monoclinic yttrium orthoniobate, manganese dopant on an yttrium site, 1 out of 4 by GGA-PBEsol -> lattice constant a 6.839 Å, b-axis lattice constant 10.91 Å, unit cell dimension c 4.987 Å, average nearest-neighbor distance at the 8-coordinate dopant site 2.361 Å, per-atom volume change ΔV/V0 -2.187 %
monoclinic Sr2SiS4 (P2_1/m), sulfur-site iodine (I_S) (site 2 of 3), on 1 of 16 sublattice sites by HSE06 -> lattice constant a 6.656 Å, b-axis lattice constant 6.755 Å, unit cell dimension c 8.388 Å, average distance from the dopant atom to the nearest neighboring atom 3.058 Å, per-atom volume change ΔV/V0 4.508 %